formula	symmetry	method	result
C6H9N7O3	P-1	r2SCAN+rVV10	H–O nearest-neighbor distance 0.97 Å; H–N nearest-neighbor distance 1.01 Å; C–H nearest-neighbor distance 1.09 Å; C–O nearest-neighbor distance 1.22 Å; shortest N–N bond length 1.29 Å; C–N nearest-neighbor distance 1.30 Å
Cl₄F₂K₂W	#12	r2SCAN+U+rVV10	W–F nearest-neighbor distance 1.94 Å; W–Cl nearest-neighbor distance 2.41 Å; K–F nearest-neighbor distance 2.70 Å